- ZrN (Fm-3m, No. 225), under (001)[100] shear, all other stress components relaxed: r2SCAN meta-GGA interatomic distance of the most elongated Zr-N neighbor pair at 0% applied shear strain 2.293 angstrom, interatomic distance of the most elongated Zr-N neighbor pair at 1.4% applied shear strain 2.293 angstrom, interatomic distance of the most elongated Zr-N neighbor pair at 3.5% applied shear strain 2.294 angstrom, interatomic distance of the most elongated Zr-N neighbor pair at 7% applied shear strain 2.300 angstrom, interatomic distance of the most elongated Zr-N neighbor pair at 10.5% applied shear strain 2.311 angstrom, interatomic distance of the most elongated Zr-N neighbor pair at 14% applied shear strain 2.327 angstrom